[MVS] TaVW4 (P4/mmm): density of states within about 0.4 eV of the Fermi level = 0.520 states/eV per atom
[SevenNet-0 (machine-learned potential)] cubic Ba2ScHfO6 (#225), neutral O_i, 30-atom cell, from the pure elements: formation energy = 0.89 eV
[HSE06] cubic ScRuGa3 (#221), Zn_Ga (14-fold site), 1 in 18 (remark: doubtful): substitution energy = 0.28 eV
[r2SCAN] WSb2S (C2/m), (110) surface, 6.3 Å film: density of states within about 0.2 eV of the Fermi level = 0.344 states/eV per atom
[HSE06] monoclinic Ba4Bi2O (#11), neutral Vac_Ba (site 3 of 3), 28-atom cell (remark: doubtful: the moment doesn't fit the electron count, so bands are partly filled on this k-mesh): theoretical widest gap near the Fermi level = 0.596 eV, theoretical gap between filled and empty levels = 0.000 eV, net spin moment of the cell = 1.25 μB, largest spin moment on one atom = 0.313 μB
[HSE06] monoclinic ordered Sn0.5Ge0.1Si0.4 (#8), neutral Ge_Si (next to 4 Sn), 30-atom cell, from the pure elements (remark: doubtful: it includes the strain energy of another functional's geometry): formation energy = -0.22 eV
[r2SCAN] tetragonal Er2RuAu3Sn2 (#115): density of states within about 0.4 eV of the Fermi level = 0.942 states/eV per atom, spin polarisation near the Fermi level = -53.01 %, largest spin moment on one atom = 2.823 μB
[r2SCAN] YRh2Zn3 (P6/mmm), Ru substituting for Rh, 1 in 12: density of states within about 0.4 eV of the Fermi level = 0.612 states/eV per atom
[LDA] monoclinic Ag4Cu4PO5 (#5), far pair: density of states within about 0.4 eV of the Fermi level = 0.293 states/eV per atom
[PBEsol] triclinic Sc5SbTe5 (#2), neutral Sb_Te (site 2 of 3), 33-atom cell: density of states within about 0.4 eV of the Fermi level = 0.385 states/eV per atom
[PBEsol] rhombohedral FeAlF6 (#148), neutral Fe_Al, 32-atom cell: net spin moment of the cell = 25 μB, largest spin moment on one atom = 4.077 μB
[MS0] trigonal GaAl2N2P (#156), Pb_Al (site 3 of 4), 1 in 16 (remark: doubtful: it includes the strain energy of another functional's geometry): substitution energy = 3.95 eV
[LDA] Rh2Pd3, (0001) slab, about 11 Å thick ({111} on the underlying cubic axes), with Cu for the outermost Rh: theoretical band gap = 0.00 eV
[HSE06] orthorhombic CoCrAs2 (#31): theoretical band gap = 0.00 eV
[HSE06] monoclinic InGa4AlSb6(010) surface (#8), 13.1 Å film: theoretical band gap = 1.32 eV
[r2SCAN] monoclinic Y5Ga3 (#12): density of states within about 0.4 eV of the Fermi level = 0.804 states/eV per atom